* F3 Hg1 Mo1 [Pm-3m]: r2SCAN+U calculated lowest direct bandgap 1.67 eV
* Tl2ThF6 [Pccm]: hybrid DFT (HSE06) calculated lowest direct bandgap 4.83 eV
* Mn2 O5 Sb2 [C2]: r2SCAN+U calculated lowest direct bandgap 3.17 eV
* Ag1 K2 Se4 Ta1 [Fddd]: r2SCAN+rVV10 calculated lowest direct bandgap 1.99 eV